beta-Si$_3$N$_4$ (P6$_3$/m), iron replacing silicon, charge -1, spin 5/2, about Cs symmetry, nucleus: Fe with 4 N at 1.89 to 1.90 Å, part of the defect and with the most spin by HSE06 (remark: transition-metal guests' couplings missed their lab check; the orbital term is left out, and may be large) -> ⁵⁷Fe principal HFCC (least of the three by magnitude) -14.7 MHz, ⁵⁷Fe principal HFCC (middle of the three by magnitude) -15.2 MHz, largest-magnitude principal value of the ⁵⁷Fe hyperfine tensor -15.5 MHz, core contribution to A$_{iso}$(⁵⁷Fe) -27.1 MHz
quartz (SiO$_2$) (P3$_2$21), iron interstitial, charge +1, spin 3/2, about C2 symmetry, nucleus: Fe with 4 O at 2.11 Å, part of the defect and with the most spin by HSE06 (remark: transition-metal guests' couplings missed their lab check; the orbital term is left out, and may be large) -> ⁵⁷Fe principal HFCC (least of the three by magnitude) -31.4 MHz, ⁵⁷Fe principal HFCC (middle of the three by magnitude) -32.1 MHz, largest-magnitude principal value of the ⁵⁷Fe hyperfine tensor -36.2 MHz, core contribution to A$_{iso}$(⁵⁷Fe) -31.5 MHz
β-Ga2O3 (C2/m), Fe on Ga's site, charge +1, spin 2, on the Ga site with 6 O at a mean 2.00 Å, about C1 symmetry, nucleus: Fe with 6 O at 1.84 to 2.16 Å, part of the defect and with the most spin by HSE06 (remark: transition-metal guests' couplings missed their lab check; the ground state is unsure; the orbital term is left out, and may be large) -> ⁵⁷Fe principal HFCC (least of the three by magnitude) -9.81 MHz, ⁵⁷Fe principal HFCC (middle of the three by magnitude) -20.0 MHz, largest-magnitude principal value of the ⁵⁷Fe hyperfine tensor -20.4 MHz, core contribution to A$_{iso}$(⁵⁷Fe) -31.5 MHz
wurtzite GaN, pair made of iron replacing gallium and a vacancy on the nitrogen sublattice, charge +3, spin 5/2, about C3v symmetry, nucleus: Fe with 4 N at 1.90 to 2.33 Å and 3 Ga at 2.71 Å, part of the defect and with the most spin by HSE06 (remark: transition-metal guests' couplings missed their lab check; the orbital term is left out, and may be large) -> ⁵⁷Fe principal HFCC (least of the three by magnitude) -4.22 MHz, ⁵⁷Fe principal HFCC (middle of the three by magnitude) -4.22 MHz, largest-magnitude principal value of the ⁵⁷Fe hyperfine tensor -5.18 MHz, core contribution to A$_{iso}$(⁵⁷Fe) -26.6 MHz
Si2N2O (Cmc21), Fe on Si's site, charge 0, spin 2, about C1 symmetry, nucleus: Fe with 1 O at 1.77 Å and 3 N at 1.81 to 1.88 Å, part of the defect and with the most spin by HSE06 (remark: transition-metal guests' couplings missed their lab check; the orbital term is left out, and may be large) -> ⁵⁷Fe principal HFCC (least of the three by magnitude) -10.4 MHz, ⁵⁷Fe principal HFCC (middle of the three by magnitude) -16.0 MHz, largest-magnitude principal value of the ⁵⁷Fe hyperfine tensor -18.1 MHz, core contribution to A$_{iso}$(⁵⁷Fe) -29.2 MHz
diamond cubic Si (Fd-3m), Ge on Si's site next to interstitial Fe, charge +1, spin 3/2, about Cs symmetry, nucleus: Fe with 9 Si at 2.41 to 2.79 Å and 1 Ge at 2.83 Å, part of the defect and with the most spin by HSE06 (remark: transition-metal guests' couplings missed their lab check; the orbital term is left out, and may be large) -> ⁵⁷Fe principal HFCC (least of the three by magnitude) -10.0 MHz, ⁵⁷Fe principal HFCC (middle of the three by magnitude) -16.5 MHz, largest-magnitude principal value of the ⁵⁷Fe hyperfine tensor -17.1 MHz, core contribution to A$_{iso}$(⁵⁷Fe) -30.0 MHz
monoclinic HfO2 (P21/c), interstitial Fe, charge +3, spin 3/2, about Ci symmetry, nucleus: Fe with 4 O at 1.81 to 1.85 Å and 2 Hf at 2.58 to 2.59 Å, part of the defect and with the most spin by HSE06 (remark: transition-metal guests' couplings missed their lab check; the orbital term is left out, and may be large) -> ⁵⁷Fe principal HFCC (least of the three by magnitude) 2.82 MHz, ⁵⁷Fe principal HFCC (middle of the three by magnitude) -9.80 MHz, largest-magnitude principal value of the ⁵⁷Fe hyperfine tensor 11.2 MHz, core contribution to A$_{iso}$(⁵⁷Fe) -30.6 MHz